Compound & Symmetry & System & Theory & Result \\
\hline
Ir2PdNiSi4 & Pm & - & rev-vdW-DF2 & density of states N(E) averaged over approximately EF ± 0.2 eV 0.268 states/eV per atom \\
SnPbGe2 & Pmn21 & ε_biax = -1% in the (001) plane & DFT (PBE) & density of states N(E) averaged over approximately EF ± 0.2 eV 0.125 states/eV per atom; E(ε) − E(0) 1.174 meV/atom; direction-averaged in-plane stress σip (positive for tension) -0.631 GPa \\
Sn4PbGe5 & R3m & - & rSCAN & density of states N(E) averaged over approximately EF ± 0.2 eV 0.094 states/eV per atom \\
MgCuBi & P4/nmm & - & r²SCAN+D4+SOC & density of states N(E) averaged over approximately EF ± 0.2 eV 0.179 states/eV per atom \\
ordered Ta0.5Nb0.5O2 & Cmmm & under an applied pressure of 5 GPa & DFT (r2SCAN) & density of states N(E) averaged over approximately EF ± 0.2 eV 0.447 states/eV per atom \\
NbSSe & P63mc & under an applied pressure of 1 GPa & rev-vdW-DF2 & density of states N(E) averaged over approximately EF ± 0.2 eV 0.954 states/eV per atom \\
LiZrAu2 & Fm-3m & under an applied pressure of 2 GPa & DFT (PBE) & density of states N(E) averaged over approximately EF ± 0.2 eV 0.687 states/eV per atom; ⟨vF⟩ 4.914 10⁵ m/s \\
HfW2MoN2 & P4mm & - & DFT-LDA & density of states N(E) averaged over approximately EF ± 0.2 eV 0.328 states/eV per atom \\
Ca2MoFeSi2 & P-4m2 & under an applied pressure of 6 GPa & r²SCAN+rVV10 & density of states N(E) averaged over approximately EF ± 0.2 eV 0.489 states/eV per atom; spin polarization near the Fermi level 47.78 %; max. atomic spin moment ms 2.528 μ_B \\
LaYCu2Sb4 & P4mm & under uniaxial strain of -2.4% in the [100] direction & DFT (r2SCAN) & density of states N(E) averaged over approximately EF ± 0.2 eV 0.236 states/eV per atom; E(ε) − E(0) 4.498 meV/atom; axial stress under uniaxial loading (tensile positive) -2.442 GPa \\
NbW3CN3 & P3m1 & - & WC & density of states N(E) averaged over approximately EF ± 0.2 eV 0.383 states/eV per atom \\
Cu3CSe & Amm2 & under uniaxial strain of +1.6% in the [010] direction & DFT (PBE) & density of states N(E) averaged over approximately EF ± 0.2 eV 0.495 states/eV per atom; E(ε) − E(0) 0.610 meV/atom; axial stress under uniaxial loading (tensile positive) 0.770 GPa \\
Ag3Cu3Sn2 & Pmm2 & - & DFT (r2SCAN) & density of states N(E) averaged over approximately EF ± 0.2 eV 0.249 states/eV per atom \\
Cd2Sn2C3 & R3m & - & PBE+D2 & density of states N(E) averaged over approximately EF ± 0.2 eV 0.207 states/eV per atom \\
B2 NiAl & Pm-3m & -1% uniaxial strain along [110] & DFT (PBEsol) & density of states N(E) averaged over approximately EF ± 0.2 eV 0.408 states/eV per atom; ⟨vF⟩ 7.092 10⁵ m/s; E(ε) − E(0) 0.986 meV/atom; axial stress under uniaxial loading (tensile positive) -2.614 GPa \\
ZrTaC2 & R-3m & under uniaxial strain of -1% in the [0001] direction & DFT (PBE) & density of states N(E) averaged over approximately EF ± 0.2 eV 0.275 states/eV per atom; ⟨vF⟩ 7.379 10⁵ m/s \\